Computed values

Ca6 Cl2 I1 N3 (P-3m1, #164)
functional: r²SCAN
Ca–N nearest-neighbor distance: 2.46 angstrom
Ca–Cl nearest-neighbor distance: 2.96 angstrom
Ca–I nearest-neighbor distance: 3.26 angstrom

SrSnS3 (strontium tin sulfide) (R-3, #148)
functional: r2SCAN+rVV10
Sn–S nearest-neighbor distance: 2.56 angstrom
Sr–S nearest-neighbor distance: 2.89 angstrom

Na4Dy3ScTe8 (R-3m)
functional: r2SCAN+rVV10
Sc–Te nearest-neighbor distance: 2.98 angstrom
Dy–Te nearest-neighbor distance: 3.06 angstrom
Na–Te nearest-neighbor distance: 3.18 angstrom

Ca3Pd7P4 (C2/m)
functional: r²SCAN
Pd–P nearest-neighbor distance: 2.40 angstrom
Ca–Pd nearest-neighbor distance: 2.92 angstrom
Ca–P nearest-neighbor distance: 2.93 angstrom

intermetallic Ti6Nb2Al (C2/m, #12)
functional: r²SCAN
Ti–Al nearest-neighbor distance: 2.82 angstrom
Ti–Nb nearest-neighbor distance: 2.82 angstrom

O12 P3 Sr2 V1 (C2/c, #15)
functional: r²SCAN
P–O nearest-neighbor distance: 1.48 angstrom
V–O nearest-neighbor distance: 1.82 angstrom
Sr–O nearest-neighbor distance: 2.43 angstrom

K4MnCl6 (Im-3m)
functional: r2SCAN+U+rVV10
Mn–Cl nearest-neighbor distance: 2.56 angstrom
K–Cl nearest-neighbor distance: 3.13 angstrom

HfCo3P2 (C2/m)
functional: r²SCAN
Co–P nearest-neighbor distance: 2.11 angstrom
Hf–P nearest-neighbor distance: 2.70 angstrom
Hf–Co nearest-neighbor distance: 2.73 angstrom

intermetallic Y2Pd3Zn5 (C2/c, #15)
functional: r²SCAN
Pd–Zn nearest-neighbor distance: 2.52 angstrom
Y–Pd nearest-neighbor distance: 2.87 angstrom

intermetallic Y3Co8Cu (R3m, #160)
functional: r²SCAN
dNN(Co–Co): 2.43 angstrom
Co–Cu nearest-neighbor distance: 2.74 angstrom
Y–Co nearest-neighbor distance: 2.75 angstrom

intermetallic Sc5CuAl4 (P4/mmm, #123)
functional: r²SCAN
Sc–Cu nearest-neighbor distance: 2.78 angstrom
Sc–Al nearest-neighbor distance: 2.95 angstrom

intermetallic Mo5Mn (Cmmm, #65)
functional: r²SCAN
dNN(Mo–Mo): 2.67 angstrom
Mo–Mn nearest-neighbor distance: 2.71 angstrom